Mn₃Pt₄Ga in I4/mmm by r2SCAN → volume dependence of the magnetic moment, ∂ln m/∂ln V 0.40, bulk modulus (K) 183 GPa